According to DFT (r2SCAN), CoMoB (Pnma, No. 62) has a −ε′/ε″ (633 nm) of 0.00, a R at 633 nm of 62 %, a ΔR between polarizations at 633 nm of 5 points and a principal plasma energy ratio ħω_p,mid/ħω_p,max of 0.81.

At the r²SCAN+rVV10 level, Ca2As (I4/mmm, No. 139) shows a −ε′/ε″ (633 nm) of 0.00, a R at 633 nm of 28 %, a daylight transmittance at a film thickness of 10 nm of 62 % and a ΔR between polarizations at 633 nm of 7 points.

At the r²SCAN+rVV10 level, CaHg2Pt3O6 (P-3m1) shows a −ε′/ε″ (633 nm) of 0.00 and a R at 633 nm of 31 %.

At the DFT (r2SCAN) level, Cu2CaSi2 (I4/mmm, No. 139) shows a −ε′/ε″ (633 nm) of 0.22, a R at 633 nm of 44 %, a daylight transmittance at a film thickness of 10 nm of 47 %, a ΔR between polarizations at 633 nm of 16 points and a principal plasma energy ratio ħω_p,mid/ħω_p,max of 0.85.

At the DFT (r2SCAN) level, Ni3CoP12 (R-3, No. 148) shows a −ε′/ε″ (633 nm) of 0.00, a R at 633 nm of 44 %, a daylight transmittance at a film thickness of 10 nm of 20 %, a ΔR between polarizations at 633 nm of 1 points, a principal plasma energy ratio ħω_p,mid/ħω_p,max of 0.89 and an imaginary part of the interband dielectric function averaged over 800–2500 nm of 16.5.

At the r²SCAN+D4 level, NiAs-type ZrTe (P63/mmc, No. 194) shows a −ε′/ε″ (633 nm) of 0.00, a R at 633 nm of 51 % and a fraction of incident solar radiation absorbed by a flat surface of 45 %.

At the DFT (r2SCAN) level, half-Heusler BiPtY shows a −ε′/ε″ (633 nm) of 0.00, a R at 633 nm of 49 %, a daylight transmittance at a film thickness of 10 nm of 21 % and a ΔR between polarizations at 633 nm of 0 points.

At the DFT (r2SCAN) level, NiCuS4 (P21/c, No. 14) shows a −ε′/ε″ (633 nm) of 0.00, a R at 633 nm of 26 %, a daylight transmittance at a film thickness of 10 nm of 61 %, a ΔR between polarizations at 633 nm of 4 points, a principal plasma energy ratio ħω_p,mid/ħω_p,max of 0.99 and an a* − b* of 15.